Simulation summary

When β-CoAl (-0.5% biaxial strain in the (001) plane) is calculated with r²SCAN, the atomic volume is 11.2 Å^3/atom.
We ran GGA-PBEsol on double perovskite Ba₂MgWO₆ (Fm3̄m) (at 5 GPa) and found that its computed band gap is 2.92 eV.